Calculated properties

r2SCAN run on amorphous HfO2 between TiN(001) electrodes with 5.2 more O per nm², Hf atom (bonded to 6 O at 1.95 to 2.20 Å; bonded to the added O; 3.9 Å into the amorphous HfO2 from the electrode's outer plane) at interstitial O (4.3 Å into the amorphous HfO2 from the electrode's outer plane) in a stack (remark: one small model of the interface; the stack has a lower, rebuilt form; includes a wider rearrangement of the stack; atoms move off their sites) finished: ground-state Bader charge of Hf = 2.73 e, electron gain on the core-hole atom in bands within about 1 eV of the Fermi level = 0.06
B3LYP-D4/C-PCM run on fourth transition state in the aqueous cleavage of the Si-N bond of Si(NH2)3-N(SiH3)2 (a cluster model of silicon nitride) by HF with HCl, 3 further explicit waters, etchant at 1 mol/L, its parts already together, associative path; at this point: Si-F forms finished: length of the Si–N bond to the leaving group = 1.742 Å, imaginary-mode frequency νi (magnitude) = 118 cm⁻¹, Si···F distance for the bond being formed = 2.615 Å, entering group–reaction centre–leaving group angle = 174 degrees
B2GP-PLYP-D3(BJ)//ωB97X-D3(BJ) run on gaseous RhCl2(OH), name: dichloro(hydroxo)rhodium (remark: not checked against measurements) finished: first VDE of the corresponding monoanion = 3.78 eV
PBEsol run on TiO₂ (rutile), (110) film clamped to the lattice of SnO2, space group Ima2, the ideal rutile cell's axes a ≤ b, single domain at 0 K and fixed strain (remark: the same calculation in r2SCAN+rVV10 missed its lab check; the cell is polar, so this may be a frozen ferroelectric's response; undoped rutile TiO2 comes out much too soft) finished: secant permittivity along the film normal between ±1 MV/cm = 37.6, induced out-of-plane polarisation at a field of 1 MV/cm = 3.24 μC/cm², stored energy density U (E = 1 MV/cm, out of plane) = 1.62 J/cm³
ωB97M-V//ωB97X-D3(BJ) run on gaseous PtCl2(CO), name: carbonyldichloroplatinum finished: ground-state multiplicity = 1
B2GP-PLYP-D3(BJ)//ωB97X-D3(BJ) run on ionizing collision of an electron with a free SrBr₂ molecule producing SrBr + Br⁺ + 2e (remark: not checked against measurements) finished: 0 K thermochemical threshold energy = 15.89 eV
ωB97M-V//ωB97X-D3(BJ) run on gas-phase dissociation Zr(OMe)4(CO) → Zr(OMe)3(CO) + OCH3 (remark: not checked against measurements) finished: D_0 = 4.43 eV
r2SCAN run on a-InGaZnO (In:Ga:Zn = 10:1:1), O atom (bonded to 3 In and 1 Zn; 3.66 Å from the defect) at interstitial H (charge +1; as a hydroxyl; nearest metals In at 2.6 Å, In at 2.6 Å, Ga at 2.7 Å, In at 3.1 Å and Zn at 3.2 Å) (remark: such values missed their lab check; a learned potential made the glass; the sign means little, as η is near 1) finished: ¹⁷O C_Q = 1.84 MHz, quadrupole asymmetry parameter η = 0.97
r2SCAN-D4//ωB97X-D3(BJ) run on gaseous SiMe2Cl2, name: dichlorodimethylsilane (remark: not checked against measurements; the ion is at best metastable) finished: first VDE of the corresponding monoanion = 2.20 eV
r2SCAN+rVV10 run on polar orthorhombic (Pca21) HfO2 with Ba on 3.12% of the cation sites and compensating vacancies on 1.56% of the O sites, (111) film at +3% biaxial strain, one quasi-random Hf31BaO63 cell, single domain, axis 1 the long one and 3 along the polarization as counted from fluorite (remark: not checked against measurements) finished: piezoelectric coefficient e31 = -4.40 C m⁻², piezoelectric coefficient e32 = -2.51 C m⁻², piezoelectric coefficient e15 = -0.72 C m⁻², piezoelectric coefficient e24 = 0.35 C m⁻²
r2SCAN run on O vacancy near the interface of HfO₂/SiO₂ on Si(001), 0.1 Å into the amorphous SiO2 from interface 1, the upper (001) face of Si against SiO2, at a site bonded to 2 Si, Fermi level at the VBM of Si, against O2 molecules (remark: one site in one model; a lower electronic state wasn't relaxed; not checked against measurements) finished: formation energy of the -2 charge state = 8.55 eV
HISS run on diamond-cubic Ge (Fd-3m), N on Ge's site next to a vacancy of Ge, net spin 0 μB at charge -1 and 1 μB at charge -2 (remark: the spin is unsure; this method missed its lab check) finished: E(-/2-) - E_VBM = 0.58 eV, E_CBM - E(-/2-) = 0.48 eV